* amorphous InZnO_x (In/Zn = 1/2), Zn atom (with a share of the trapped electrons; neighbours O at 1.99, 2.03 and 2.13 Å; nearest metal Zn at 2.67 Å; 1.44 Å from the defect) at an O vacancy (charge 0; the missing O was bonded to 4 Zn; nearest metals Zn at 1.4 Å, Zn at 1.6 Å, Zn at 1.7 Å, Zn at 2.3 Å and Zn at 3.1 Å): r2SCAN ΔSCF (remark: not checked against measurements; a learned potential made the glass) Zn 2p core-level binding energy shift relative to the Zn average in the defect-free film 0.12 eV
* pre-reactive complex for the protonolysis reaction WBr5 + HCOOH → W(HCOO)Br4 + HBr in the gas phase, doublet: PW6B95-D3(BJ)//ωB97X-D3(BJ) (remark: not checked against measurements; strong spin-orbit coupling is left out) enthalpy minus the summed enthalpies of the isolated reactants, all at 298 K -69.8 kJ/mol
* zirconium(IV) oxide (ZrO2) (P4_2/nmc, #137), (001) face, tetragonal structure, 15.7 Å slab, cut between atomic planes 0.56 Å apart, with O outermost on both sides, reconstructed in a cell of 3.60 × 7.20 Å, for the Zr atom 0.94 Å below the outermost atom: DFT (r2SCAN) QTAIM atomic charge 2.62 e, shortest Zr-O interatomic distance 1.989 Å
* Zn_3 on bare Ge(100)-p(2×2) with tilted (buckled) dimers, lowest flat-lying form: r2SCAN+rVV10 (remark: may include a change of the surface itself) d_min(Zn-Zn) in the cluster 2.45 Å, shortest bond length to surface Ge 2.40 Å, total Bader charge of the cluster 0.70 e, ms of the cluster (Hirshfeld, net) 0.0 μB, E_adh (vs. isolated cluster at its as-adsorbed geometry, positive if bound) 4.04 eV
* Si3N4, recoiling Si atom, β-Si3N4 structure, bonded to 4 N, 182-atom cell at 0 K, kicked about 3° off [0001], 31° from pointing at a bonded neighbour, on a line that passes 0.1 Å from the Si atom 2.9 Å ahead, one trajectory after a recoil of 106 eV: r2SCAN molecular dynamics recoil atom displacement after 36.84 fs 2.66 Å, recoil atom displacement after 55.32 fs 2.36 Å, recoil atom displacement after 83.38 fs 1.83 Å, recoil atom displacement after 123.72 fs 1.11 Å, recoil atom displacement after 183.8 fs 0.85 Å, recoil atom displacement after 276.33 fs 0.18 Å
* zinc-blende carborundum, Cu_{Si}, 3C polytype, charge 0, spin 3/2, about Td symmetry, nucleus: Si with 4 C at 1.89 Å, 5.34 Å from the atom with the most spin, mean of 12 alike: r2SCAN on HSE06 geometries (remark: the isotropic part lacks core polarization) isotropic HFCC of ²⁹Si 1.04 MHz, ²⁹Si anisotropic HFCC A_aniso (A∥ = A_iso + 2A_aniso) -0.12 MHz
* atomic H adsorbed on Ir(211) precovered with 9.1 CO per nm², 1.09 nm² cell: RPBE//rev-vdW-DF2 (remark: the same calculation in rev-vdW-DF2 missed its lab check on clean surfaces) ΔEf (vs. H2(g)) -0.27 eV, change in adsorption energy relative to the clean surface (positive = weaker binding) 0.38 eV
* gallium monoarsenide (GaAs) (F-43m, #216), cleavage on the (111) plane, cut between atomic planes 2.46 Å apart, with Ga outermost on one side and As on the other: DFT (r2SCAN) rigid decohesion energy at an opening of 0.15 Å 0.078 J m⁻², rigid decohesion energy at an opening of 0.3 Å 0.257 J m⁻², rigid decohesion energy at an opening of 0.45 Å 0.488 J m⁻², rigid decohesion energy at an opening of 0.6 Å 0.741 J m⁻², rigid decohesion energy at an opening of 0.8 Å 1.076 J m⁻², rigid decohesion energy at an opening of 1.05 Å 1.463 J m⁻²
* disilicon dinitride oxide (Si2N2O) (Cmc2_1, #36), Sc_{Si}, charge 0, spin 1/2, about C1 symmetry, nucleus: N with 2 Si at 1.66 to 1.68 Å and 1 Sc at 1.99 Å, 3.04 Å from the atom with the most spin: PBEsol on HSE06 geometries isotropic ¹⁴N hfcc 5.56 MHz, dipolar hyperfine coupling T of ¹⁴N (A∥ = A_iso + 2T) 3.81 MHz, e²Qq/h (¹⁴N) 1.06 MHz, ∫(ρ↑ − ρ↓) dV over the atom's Voronoi cell 0.082 electrons
* amorphous In-Ga-Zn oxide (In:Ga:Zn = 5:1:6), O atom (of those within 4 Å) whose 1s level changes most at an O vacancy (charge +2): HSE06 ΔSCF on r2SCAN geometries (remark: not checked against measurements; a learned potential made the glass; without the cell's charged background, about 0.2 eV higher per unit of positive charge; some sites aren't minima in HSE06; some sites include a lasting rearrangement of the glass) mean O 1s core-level binding-energy shift over 28 sites (relative to the O mean in the defect-free film) 0.44 eV, minimum ΔEB(O 1s) over 28 sites, referenced to the mean for O in the defect-free film -0.91 eV, O 1s core-level binding energy shift relative to the O average in the defect-free film (maximum over 28 sites) 1.37 eV, chemical shift of the O 1s binding energy with respect to its average in the defect-free film, averaged over the 3 O atoms bound to 2 In and 1 Zn 0.16 eV, O 1s core-level shift (CLS) averaged over the 3 sites with 4 In as bonded neighbours and referenced to the mean O binding energy in the defect-free film 0.44 eV, average O 1s binding energy shift of the 5 O atoms coordinated by 1 In, 1 Ga and 2 Zn, with respect to the O average in the defect-free film 0.69 eV
* pre-reactive complex for the protonolysis reaction Ti(CH3O)Br3 + CH3OH → Ti(CH3O)2Br2 + HBr in the gas phase, singlet: PW6B95-D3(BJ)//ωB97X-D3(BJ) (remark: not checked against measurements) enthalpy minus the summed enthalpies of the isolated reactants, all at 298 K -52.2 kJ/mol
* the product complex of the gas-phase reaction Al(CH3CH(CH3)O)(CH3)2 + Si(OH)3(Si(OH)3) → Al(CH3CH(CH3)O)(Si(OH)3)(CH3) + Si(OH)3(CH3), singlet; second reactant: a molecular model of an oxygen vacancy, which is an Si-Si bond; surface modeled: silica: r2SCAN-D4//ωB97X-D3(BJ) (remark: not checked against measurements) enthalpy minus the summed enthalpies of the isolated reactants, all at 298 K -147.1 kJ/mol
* Cu/Re(0001) (single adatom, B step, triangular microfacet): transition-state theory on r2SCAN+rVV10 (remark: this method missed its lab check on barriers) single-path hop rate of a step-attached adatom along the step foot at 25 °C 63000 s⁻¹, single-path hop rate of a step-attached adatom along the step foot at 100 °C 2e+06 s⁻¹, single-path hop rate of a step-attached adatom along the step foot at 250 °C 9.8e+07 s⁻¹, single-path hop rate of a step-attached adatom along the step foot at 400 °C 8.6e+08 s⁻¹
* vacant O site near the boundary between non-crystalline SiO2 and non-crystalline InGaZnO4, 5.6 Å into the amorphous SiO2 from interface 1, at a site bonded to 2 Si, Fermi level at the VBM of amorphous InGaZnO4, against O2 molecules: hybrid DFT (HSE06) (remark: one site in one model; a lower state of another sort isn't counted; not converged with the cell's size; not checked against measurements) formation energy (q = +2) -1.60 eV
* Cl substituting for Co at the coincidence interface of B20 CoSi(001) with Ti(0001), one solute atom per 1.15 nm², matched at 6:15 surface cells, rotated by 0°, Ti strained by 3.4% and -0.5%: DFT (r2SCAN) (remark: not checked against measurements; an idealized interface, with no sites tried inside the Ti; the partner has distorted; r2SCAN probably overstates its magnetism; a lower, rearranged form isn't counted; the host has moments that may be an artifact; the interface was relaxed in a higher electronic state; the conductor would break within itself first) E_seg,FS referenced to a substitutional solute in bulk CoSi, solute on the Ti fracture surface, negative if attractive -9.30 eV
* otherwise H-covered Si(111), gain peak (mostly the antisymmetric deformation of BH3 bonded to Si) in the infrared difference spectrum (after less before, reacting groups only, field normal to the surface, 20 cm-1 line width) of the step B2H6(g) → BH3* + BH3(g) (at two neighbouring top atoms (bare Si and bare Si)), 1.2 nm² cell: r2SCAN+rVV10 (remark: not checked against measurements; the product may have lower forms) increase in infrared intensity per cell (equivalent single line of the same height) 3.9 km/mol
* bulk BaF2 (Fm-3m), etch reaction BaF2(s) + 2 HCOOH(g) → Ba(HCOO)2(g) + 2 HF(g): HSE06-D3(BJ)//r2SCAN+rVV10 (remark: only r2SCAN+rVV10 has a lab check's verdict) net reaction energy per atom removed 3.58 eV
* adsorbate-free Co (0001) facet, C atom (bonded to H and 2 C, and to 3 Co of the surface) of intact adsorbed Pt(MeCp)Me3, coverage 1.19 per nm²: r2SCAN+rVV10 (remark: at best metastable, as a reacted form is lower) C–H bond length 1.12 Å, bond distance R(C–C) 1.47 Å, distance from C to the nearest surface Co atom 2.24 Å, max. C-Co bond length (adsorbate-substrate) 2.34 Å, height h above the top non-H atom of the adsorbate-free slab 1.9 Å
* amorphous SiO2 with 4.1 F per nm², ligand transfer F* + CCl4 → Cl* + CFCl3, which hands Cl to a top Si atom (originally bonded to 3 O and 1 F), 1.45 nm² cell: HSE06-D3(BJ)//r2SCAN+rVV10 with a ωB97M-V cluster correction (remark: not checked against measurements; one patch of a glass that a learned potential made; the surface is metastable, as it has a lower form) pre-reaction adsorption energy, negative for a bound state -0.56 eV, reaction energy ΔE = E(separated products) − E(separated reactants) 0.31 eV, energy change from the separated reactants to the products as adsorbed, desorption not included 0.11 eV, product desorption energy 0.20 eV
* C-type yttrium sesquioxide, N_{O}–Si_{Y} complex, charge -1, spin 1/2, on the Y site with 6 O at a mean 2.28 Å, about C1 symmetry, nucleus: O with 1 Si at 1.69 Å and 3 Y at 2.50 to 2.78 Å, 2.62 Å from the atom with the most spin: r2SCAN on HSE06 geometries (remark: this charge is never the stable one; in a test radical the isotropic part was over 25% off the all-electron value) Fermi contact hyperfine coupling a_iso of ¹⁷O -34.7 MHz, anisotropic ¹⁷O hyperfine coupling constant b (A∥ = a + 2b) -2.21 MHz
* sapphire (aluminum(III) oxide), C_{O}–Zn_{Al} complex, charge +2, spin 1/2, about C1 symmetry, nucleus: O with 1 C at 1.41 Å and 2 Al at 1.88 to 1.98 Å, 1.41 Å from the atom with the most spin: PBEsol on HSE06 geometries Fermi contact hyperfine coupling a_iso of ¹⁷O -3.84 MHz, anisotropic ¹⁷O hyperfine coupling constant b (A∥ = a + 2b) -15.4 MHz, electric quadrupole interaction constant eQV_zz/h of O-17 -7.40 MHz, ∫(ρ↑ − ρ↓) dV over the atom's Voronoi cell 0.085 electrons
* [Co(C4H5NO4)(H2O)3]⁰(aq), octahedral, quartet, ligand bound by 1 amine N and 2 carboxyl O; ligand, in any protonation state: L-aspartate: B3LYP-D4/C-PCM with 12 explicit outer waters mean cobalt–carboxyl oxygen bond length 2.109 Å, mean Co–N_amine distance 2.138 Å, average Co–Ow bond distance 2.144 Å, number of solute–H···OH₂ hydrogen bonds to the outer waters 7, number of HOH···solute hydrogen bonds from the outer waters 6
* wurtzite ZnO (P63mc), As on Zn's site, net spin 1 μB at charge +2 and 0 μB at charge +1: hybrid DFT (HSE06) (remark: one charge is never the lowest (negative U); one vibration describes it poorly; such values missed their lab check) Huang–Rhys S of the final charge state +2 after a vertical transition at the geometry of charge state +1 34, ħΩ (charge +2, +2/+1 configuration coordinate) 39 meV, Huang–Rhys S of the final charge state +1 after a vertical transition at the geometry of charge state +2 42, ħΩ (charge +1, +2/+1 configuration coordinate) 27 meV
* ferroelectric Pca21-phase Hf0.5Zr0.5O2 with uncompensated V_O (1.56% of O sites), (111) film at 0% biaxial strain, one quasi-random Hf16Zr16O63 cell, uniform polarization reversal through the tetragonal structure: DFT (LDA) (remark: not checked against measurements) energy barrier to polarisation reversal, ΔEb 56.8 meV per formula unit, total energy change on polarization reversal with the dopant configuration frozen -0.3 meV per formula unit, Ps = ΔP/2 along the c axis 57.7 μC/cm²
* perovskite BaTiO3 with Ba partly replaced by 1 Bi and 1 K in 8 formula units, lowest arrangement found, stress-free, space group Cm, pseudocubic axes a ≤ b ≤ c: r2SCAN+rVV10 (remark: not checked against measurements; functionals give different space groups) a 3.941 Å, length of lattice vector b 3.941 Å, lattice parameter c 4.116 Å, cell volume per formula unit 63.93 Å^3, average inter-octahedral bond angle at the shared anions 170.1 degrees
* reaction Sc(cyclo[CCHCHCHCH])CpCl* → ScCpCl* + cyclo[CCHCHCHCH]* on Sc/Si-terminated ScSi(010) (axes c < a < b): RPBE//rev-vdW-DF2 (remark: this method puts whole depositions too far uphill) reaction energy at infinite separation of the adsorbed species 0.63 eV
* the reaction Cu(hfac)(cod)* + O* → Cu(cyclo[CH2CH2CHCHCH2CHCHCH])(hfac)* + OH* on Cu(111), cod: 1,5-cyclooctadiene, hfac: hexafluoroacetylacetonate: RPBE//rev-vdW-DF2 (remark: this method puts whole depositions too far uphill) reaction energy at infinite separation of the adsorbed species 0.60 eV
* zinc-blende BP (F-43m), Pt on B's site, with the pure elements as reservoirs: r2SCAN with HSE06 band edges (remark: not checked against measurements) ΔHf (EF = E_VBM + Eg/2) 3.56 eV, favored charge state for the Fermi level at the gap center 0.00 e
* the aqueous cleavage of the Ge-N bond of GeF3-NHGe(OH)3 (a cluster model of the oxidised surface of a nitride of Ge) by H3PO4, 3 further explicit waters, etchant at 1 mol/L, associative path: ωB97M-V/C-PCM//B3LYP-D4 (remark: this method missed its lab check) relative Gibbs energy of the pre-reactive complex (25 °C, separated reactants as zero) 22.2 kJ/mol, G_rel of the 1st intermediate (adduct, T = 25 °C, referenced to separated reactants) -35.6 kJ/mol, relative Gibbs energy of TS2 (hydrogen transfer, 25 °C, separated reactants as zero) 3.1 kJ/mol, Gibbs free energy change from the separated reactants to the second intermediate, an adduct, at 25 °C 2.3 kJ/mol, Gibbs free energy change for forming the third intermediate (adduct) from the isolated reactants at 25 °C -69.2 kJ/mol, Gibbs free energy of the fourth transition state (H transfer) relative to the separated reactants at 25 °C -68.2 kJ/mol
* Ir interstitial in a-SiBCN with 8% H, mean over cells' lowest sites: HSE06 on r2SCAN geometries (remark: not checked against measurements; the glass is a bond-switching model; the guest binds to a flaw of the glass in some cells; an electronic state is unsure; a charge between them is left out, as it didn't stay on the guest) (−/+) level relative to the valence band maximum 1.54 eV
* amorphous InGaO_x (In/Ga = 1/5), H atom (neighbours In at 1.89 Å (which has 4 O), In at 2.01 Å (5 O); nearest O at 2.40 and 2.51 Å) at an O vacancy holding one H (charge -1; as H on metal; the missing O was bonded to 1 In and 2 Ga; nearest metals Ga at 1.6 Å, In at 1.7 Å, Ga at 2.2 Å, Ga at 3.3 Å and In at 3.4 Å): LAK on r2SCAN geometries (remark: such values missed their lab check, which had only other elements; a learned potential made the glass; metals trap two of the electrons, and in HSE06 such forms are almost never as stable as charge +1; includes a lasting rearrangement of the glass) nuclear quadrupole coupling constant C_Q of ²H 0.038 MHz, quadrupolar asymmetry parameter ηQ 0.80
* fluorinated monoclinic HfO2(-111), with 18.3 F per nm², surface Hf atom (bonded to 3 F and 4 O, and to O of the adsorbate; 2.7 Å below the adsorbate-free surface's top heavy atom) beside adsorbed atomic O, coverage 0.76 per nm²: r2SCAN+rVV10 (remark: the surface is metastable, as it has a lower form; a bond of the surface opens) distance from Hf to its nearest bonded F neighbour 1.99 Å, Hf-F bond length (max) 2.23 Å, distance from Hf to its nearest bonded O neighbour 2.07 Å, Hf-O bond length (max) 2.21 Å, interatomic distance of the Hf-O bond (substrate to adsorbate) 2.23 Å